First-principles data

ordered Hf₀.₅Zr₀.₅O₂ (Pc), oxygen divacancy, on the O site with 2 Hf + 2 Zr neighbours at a mean 2.19 Å and the O site with 2 Hf + 2 Zr neighbours at a mean 2.19 Å, net spin 1 μB at charge -1 and 0 μB at charge -2, in a metastable form at charge -2 | DFT-r2SCAN (remark: one charge is never the lowest (negative U); such barriers missed their lab check, and real ones can be far lower) | classical electron trapping barrier from configuration-coordinate potential energy curves, defect charge -1 before capture: 0.08 eV | Marcus electron-capture barrier, q = -1: 0.08 eV
c-silicon, complex of a substitutional gold impurity and a substitutional sulfur impurity, net spin 1 μB at charge 0 and 0 μB at charge -1 | DD-r²SCAN (remark: from an extrapolated curve; such barriers missed their lab check, and real ones can be far lower) | classical activation energy for hole capture at charge -1, from the CC diagram: 1.21 eV